| formula | symmetry | functional | formation energy [eV/atom] | measured |
|---|---|---|---|---|
| K2Cu3Se3 | P4/nmm | r2SCAN+rVV10 | -0.66 | - |
| Pt2TiO6 | Pbcn | r2SCAN+U | -1.56 | - |
| ScAsTe3 | C2/m | r2SCAN+rVV10 | -0.70 | - |
| CsSrAsSe4 | P21 | r2SCAN+rVV10 | -1.13 | - |
| Ba4PbBi2 | I-42d | r2SCAN | -0.98 | - |
| YTe2 | C2/m | r2SCAN | -1.36 | - |
| MgSnO2F2 | Pmmm | r2SCAN | -2.82 | - |
| beta-TeO2 | Pbca | HSE06+D3 | -0.99 | formation enthalpy = -323 kJ/mol (orthorhombic) |
| CsBe2I5 | P31m | r2SCAN | -0.96 | - |
| Sc4NbV3Ir8Sb8 | C2 | r2SCAN | -0.84 | - |
| Nb3Mo2TcAl2 | C2 | r2SCAN | -0.34 | - |
| Li2ZnTiO4 | I-42m | r2SCAN+U | -2.53 | - |
| Zr6Re2Os | Cmcm | r2SCAN | -0.28 | - |
| Ir2Te5 | P1 | r2SCAN+rVV10 | -0.28 | - |
| ordered Hf1.5Ti0.5Ni | Fd-3m | r2SCAN | -0.29 | - |
| BiS | P-3m1 | vdW-DF-cx | -0.32 | - |